Simulation summary

4H-carborundum, N-N pair (N_i–N_i), 4H polytype, charge -2, on the C site with 4 Si at 1.88 to 1.90 Å, atom: C with 2 N at 1.44 Å and 2 Si at 1.82 Å, 1.4 Å from the defect
functional: r2SCAN meta-GGA
ground-state Bader charge of C: -0.59 e
shift in the QTAIM atomic charge of C from its value in the defect-free crystal: 2.14 e

pristine (0001) facet of hexagonal-phase La2O3, C atom (bonded to O and 2 C) of intact adsorbed acetylacetone (enol), coverage 0.83 per nm²
functional: r2SCAN on r2SCAN+rVV10 geometries
remark: at best metastable, as a reacted form is lower
ground-state Bader charge of C: 0.60 e

additional C atom in a-Ru80P20, in one cell, at the highest saddle of the easiest endless path, with nearby atoms Ru 1.90, Ru 1.91, Ru 1.95, Ru 2.37 Å away
functional: r2SCAN meta-GGA
remark: a learned potential made the glass
C Bader charge: -0.68 e
est. partial vol. of C: 9.6 Å3
maximum atomic displacement in the host (occurring for Ru): 0.58 Å

clean Cu(111) surface, C atom (bonded to 2 F, and to 2 Cu of the surface) of intact adsorbed CF2, coverage 1.14 per nm²
functional: r2SCAN on r2SCAN+rVV10 geometries
ground-state Bader charge of C: 0.97 e
C Bader charge (core-hole state, incl. hole charge): 0.25 e
extra electrons in the adsorbate's Bader volumes with the core hole relative to the ground state (overestimate of charge transfer): 1.19

hydroxyl-covered (0001) face of alpha-Al2O3 bearing 15.3 bridged OH groups per square nanometre, C atom (in C6H14AlO2; bonded to H, O and 2 C; one of 2 alike) of the adsorbed product of the step O-H* + Al(OiPr)3 → O-Al(OiPr)2* + iPrOH, coverage 0.73 per nm²
functional: r2SCAN on r2SCAN+rVV10 geometries
remark: the product may have lower forms
ground-state Bader charge of C: 0.60 e
C Bader charge (core-hole state, incl. hole charge): -0.53 e
extra electrons in the adsorbate's Bader volumes with the core hole relative to the ground state (overestimate of charge transfer): 0.10
CLS_max − CLS_min for C 1s over like atoms (initial state): 0.27 eV

(0001) surface of β-Si3N4 with NH2 and NH coverages of 6.0 and 6.0 nm⁻², C atom (in C6H18N3Zr; bonded to 3 H and C; one of 2 alike) of the adsorbed product of the step N-Zr(NEtMe)3* + NH3 → N-Zr(NH2)(NEtMe)2* + HNEtMe (earlier: Zr(NEtMe)4 binds at N-H and loses NEtMe as HNEtMe), coverage 0.67 per nm²
functional: r2SCAN on r2SCAN+rVV10 geometries
remark: the product may have lower forms
ground-state Bader charge of C: 0.00 e
C Bader charge (core-hole state, incl. hole charge): -1.08 e
extra electrons in the adsorbate's Bader volumes with the core hole relative to the ground state (overestimate of charge transfer): 0.08
CLS_max − CLS_min for C 1s over like atoms (initial state): 0.15 eV

bare TiN(100), C atom (in C4H10N; bonded to 2 H, N and C; one of 2 alike) of the adsorbed product of the step Ta(NtBu)(NEt2)3 → Ta(NtBu)(NEt2)2* + NEt2*, coverage 0.86 per nm²
functional: r2SCAN on r2SCAN+rVV10 geometries
remark: the product may have lower forms; the hole is probably overscreened in this small cell
C Bader charge (core-hole state, incl. hole charge): -0.70 e
extra electrons in the adsorbate's Bader volumes with the core hole relative to the ground state (overestimate of charge transfer): 0.57

Mo(110) surface with a 1/2 ML (2×1) oxygen overlayer in threefold sites, C atom (bonded to 3 H and N; one of 4 alike) of intact adsorbed Hf(NEtMe)4, coverage 0.55 per nm²
functional: r2SCAN on r2SCAN+rVV10 geometries
remark: at best metastable, as a reacted form is lower
ground-state Bader charge of C: 0.27 e
C Bader charge (core-hole state, incl. hole charge): -0.82 e
extra electrons in the adsorbate's Bader volumes with the core hole relative to the ground state (overestimate of charge transfer): 0.42
CLS_max − CLS_min for C 1s over like atoms (initial state): 0.40 eV

pristine InAs(110), C atom (in C6H14N; bonded to H, N and 2 C; one of 2 alike) of the adsorbed product of the step SiH3(NiPr2) → SiH3* + NiPr2*, coverage 0.64 per nm²
functional: r2SCAN on r2SCAN+rVV10 geometries
remark: the product may have lower forms
ground-state Bader charge of C: 0.42 e
C Bader charge (core-hole state, incl. hole charge): -0.70 e
extra electrons in the adsorbate's Bader volumes with the core hole relative to the ground state (overestimate of charge transfer): 0.21

ZrO2(001) (monoclinic, hydroxylated, bridging OH at 7.5 nm⁻²), C atom (in C9H24N3Zr; bonded to 3 H and C; one of 3 alike) of the adsorbed product of the step O-H* + Zr(NEtMe)4 → O-Zr(NEtMe)3* + HNEtMe, coverage 0.93 per nm²
functional: r2SCAN on r2SCAN+rVV10 geometries
remark: the product may have lower forms
ground-state Bader charge of C: -0.02 e
C Bader charge (core-hole state, incl. hole charge): -1.14 e
extra electrons in the adsorbate's Bader volumes with the core hole relative to the ground state (overestimate of charge transfer): 0.14
CLS_max − CLS_min for C 1s over like atoms (initial state): 0.19 eV

am-HfO2 with a surface OH concentration of 6.7 per nm², C atom (in C12H33HfN4; bonded to 2 H, N and C; C-N 1.48 Å, C-C 1.51 Å) of reacted Hf(NEtMe)4 (turned into C12H33HfN4 (with H from the slab, on O)), coverage 0.42 per nm²
functional: r2SCAN on r2SCAN+rVV10 geometries
remark: one small patch, and a learned potential made the glass; other products may be lower
ground-state Bader charge of C: 0.40 e
C Bader charge (core-hole state, incl. hole charge): -0.76 e
extra electrons in the adsorbate's Bader volumes with the core hole relative to the ground state (overestimate of charge transfer): 0.06

α-cristobalite SiO2(101) surface with 2.4 OSi(CH3)3 and 2.4 OH groups per nm², C atom (in C2H2; bonded to H and C, and to Si of the surface) of reacted C2H2 (turned into C3H5 (with CH3 from the slab, on Si)), coverage 0.61 per nm²
functional: r2SCAN on r2SCAN+rVV10 geometries
remark: one of several forms of this termination; other products may be lower
ground-state Bader charge of C: -0.65 e
C Bader charge (core-hole state, incl. hole charge): -1.48 e
extra electrons in the adsorbate's Bader volumes with the core hole relative to the ground state (overestimate of charge transfer): 0.45

bare NiSi(010), in the setting Pnma, whose b is the shortest axis, C atom (bonded to 3 H and N; one of 6 alike) of intact adsorbed HfCp(NMe2)3, coverage 0.44 per nm²
functional: r2SCAN on r2SCAN+rVV10 geometries
remark: the thin slab distorts; the surface is metastable, as it has a lower form
ground-state Bader charge of C: 0.33 e
C Bader charge (core-hole state, incl. hole charge): -0.79 e
extra electrons in the adsorbate's Bader volumes with the core hole relative to the ground state (overestimate of charge transfer): 0.42
CLS_max − CLS_min for C 1s over like atoms (initial state): 0.58 eV

Ru(0001) surface with a 1/4 ML p(2×2) oxygen adlayer in hcp hollow sites, C atom (bonded to 2 H and 2 F) of intact adsorbed CH2F2, coverage 0.99 per nm²
functional: r2SCAN on r2SCAN+rVV10 geometries
ground-state Bader charge of C: 1.08 e
C Bader charge (core-hole state, incl. hole charge): 0.09 e
extra electrons in the adsorbate's Bader volumes with the core hole relative to the ground state (overestimate of charge transfer): 0.44

pristine GaN(10-10), C atom (bonded to H and 2 C; C-C 1.38 to 1.39 Å; one of 2 alike) of intact adsorbed pyridine, coverage 1.01 per nm²
functional: r2SCAN on r2SCAN+rVV10 geometries
remark: less sure, as electrons probably drifted into a level that the hole pulls down
C Bader charge (core-hole state, incl. hole charge): -1.24 e
extra electrons in the adsorbate's Bader volumes with the core hole relative to the ground state (overestimate of charge transfer): 0.19

uncovered (111) face of In2O3 in its bixbyite form, C atom (bonded to 2 H, C and S) of intact adsorbed EtSH, coverage 0.56 per nm²
functional: r2SCAN on r2SCAN+rVV10 geometries
remark: at best metastable, as a reacted form is lower
ground-state Bader charge of C: -0.10 e
C Bader charge (core-hole state, incl. hole charge): -1.09 e
extra electrons in the adsorbate's Bader volumes with the core hole relative to the ground state (overestimate of charge transfer): 0.20

bare (110)-oriented surface of rutile-structured TiO2, C atom (in C3H9Si; bonded to 3 H and Si; C-Si 1.86 Å; one of 2 alike) of reacted SiMe3Cl (split into C3H9Si (on O) and Cl (on Ti)), coverage 0.87 per nm²
functional: r2SCAN on r2SCAN+rVV10 geometries
remark: other products may be lower
ground-state Bader charge of C: -0.80 e
C Bader charge (core-hole state, incl. hole charge): -1.44 e
extra electrons in the adsorbate's Bader volumes with the core hole relative to the ground state (overestimate of charge transfer): 0.14

amorphous InGaZnO4 with 6.9 OH per nm², C atom (in C4H11O3Si; bonded to 2 H, O and C; one of 2 alike) of the adsorbed product of the step O-Si(OEt)3* + H2O → O-Si(OH)(OEt)2* + EtOH (earlier: Si(OEt)4 binds at O-H and loses OEt as EtOH), coverage 0.86 per nm²
functional: r2SCAN on r2SCAN+rVV10 geometries
remark: one small patch, and a learned potential made the glass; the surface is metastable, as it has a lower form; the product may have lower forms
ground-state Bader charge of C: 0.49 e
C Bader charge (core-hole state, incl. hole charge): -0.55 e
extra electrons in the adsorbate's Bader volumes with the core hole relative to the ground state (overestimate of charge transfer): 0.09
CLS_max − CLS_min for C 1s over like atoms (initial state): 0.20 eV

bare Pt(111), C atom (in C12H9Co2O6; bonded to 3 H and C; one of 3 alike) of reacted dicobalt hexacarbonyl tert-butylacetylene (split into C12H9Co2O6 (on Pt) and H (on Pt)), coverage 0.94 per nm²
functional: r2SCAN on r2SCAN+rVV10 geometries
remark: other products may be lower
ground-state Bader charge of C: -0.03 e
CLS_max − CLS_min for C 1s over like atoms (initial state): 0.17 eV

bare AlN(10-10), C atom (bonded to 3 H and N; one of 2 alike) of intact adsorbed SiH3(NMe2), coverage 1.08 per nm²
functional: r2SCAN on r2SCAN+rVV10 geometries
remark: at best metastable, as a reacted form is lower
ground-state Bader charge of C: 0.26 e
C Bader charge (core-hole state, incl. hole charge): -0.80 e
extra electrons in the adsorbate's Bader volumes with the core hole relative to the ground state (overestimate of charge transfer): 0.15

pristine Cu2O(111), C atom (in C2H5; bonded to 2 H and C, and to O of the surface) of reacted ZnEt2 (split into C2H5Zn (on Cu and O) and C2H5O (with O from the slab, with no bond to the surface)), coverage 0.81 per nm²
functional: r2SCAN on r2SCAN+rVV10 geometries
remark: another termination may be more stable; the surface is metastable, as it has a lower form; includes a rearrangement of the slab; other products may be lower
ground-state Bader charge of C: 0.49 e

bare Ta(110), C atom (in CH3Ga; bonded to 3 H and Ga) of reacted GaMe3 (split into CH3Ga (on Ta) and 2 × CH3 (on Ta)), coverage 0.81 per nm²
functional: r2SCAN on r2SCAN+rVV10 geometries
remark: other products may be lower
ground-state Bader charge of C: -0.43 e

structurally distorted (100)-oriented cubic TaN with a bare surface, C atom (bonded to 3 H and N; C-N 1.45 Å) of intact adsorbed Sn(NMe2)4, coverage 0.65 per nm²
functional: r2SCAN on r2SCAN+rVV10 geometries
remark: the thin slab distorts; the surface is metastable, as it has a lower form; at best metastable, as a reacted form is lower
ground-state Bader charge of C: 0.36 e

hydroxylated wurtzite ZnO(10-10) slab with surface densities of 3.0 terminal OH, 3.0 bridging OH and 3.0 H2O per nm², C atom (in C5HF6O2; bonded to H and 2 C) of reacted hexafluoroacetylacetone (enol) (split into C5HF6O2 (on Zn) and H (on O)), coverage 0.75 per nm²
functional: r2SCAN on r2SCAN+rVV10 geometries
remark: other products may be lower
ground-state Bader charge of C: 0.01 e
C Bader charge (core-hole state, incl. hole charge): -1.24 e
extra electrons in the adsorbate's Bader volumes with the core hole relative to the ground state (overestimate of charge transfer): 0.14

bare W(110), C atom (bonded to 3 H and N; C-N 1.46 Å; one of 4 alike) of intact adsorbed Sn(NMe2)4, coverage 0.88 per nm²
functional: r2SCAN on r2SCAN+rVV10 geometries
remark: at best metastable, as a reacted form is lower
ground-state Bader charge of C: 0.32 e
C Bader charge (core-hole state, incl. hole charge): -0.80 e
extra electrons in the adsorbate's Bader volumes with the core hole relative to the ground state (overestimate of charge transfer): 0.54
CLS_max − CLS_min for C 1s over like atoms (initial state): 0.23 eV